Calculated properties

We ran MACE-MPA-0 (machine-learned potential) on Au1 Cd1 Y4 Zn2 (P2/m) ((2,2) superlattice) and found that its formation enthalpy is -0.49 eV per atom.
We ran HSE06 hybrid DFT on Hf2 P1 Sc1 (Cmcm) and found that its DOS near E$_{F}$ (about ±0.4 eV) is 0.609 states/eV per atom.
When Co1 Ir2 Ni1 Sc4 (R$\bar{3}$m) ((1,1) superlattice) is calculated with MACE-MPA-0 (machine-learned potential), the G$_{H}$ is 56.89 GPa, the VRH Young's modulus is 150.4 GPa, the ν$_{H}$ is 0.322, the isotropic aggregate V$_{P}$ is 5.000 km s⁻¹, the S-wave velocity of the polycrystalline material is 2.564 km s⁻¹ and the Debye temperature Θ$_{D}$ from the average sound velocity is 336.8 K.
When Ge1 Li1 Lu1 Pd1 (F$\bar{4}$3m) is calculated with DD-PBE0, the calculated band gap is 0.49 eV.
We ran HSE06 hybrid DFT on C3 Hf4 S1 (Cmmm) (remark: doubtful: it includes the strain energy of another functional's geometry) and found that its formation enthalpy is -1.18 eV per atom.
When Co1 Ge2 Mo1 Ni1 Pd1 (P4mm) ((1,1) superlattice) is calculated with GGA-PBEsol (remark: doubtful: the average over energy may be far from the value at the Fermi level itself, and can even change the other way), the DOS near E$_{F}$ (about ±0.4 eV) is 0.886 states/eV per atom.
When Cl1 H2 I3 Y2 (P3m1) is calculated with r2SCAN+rVV10, the directional harmonic mean hole mass ⟨1/m$_{h}$*⟩⁻¹ is 1.130 mₑ.
We ran r2SCAN meta-GGA on Br1 C1 La1 N2 (P2$_{1}$/m) and found that its Br–neighbour distance averaged over the 16 closest atoms is 3.362 Å.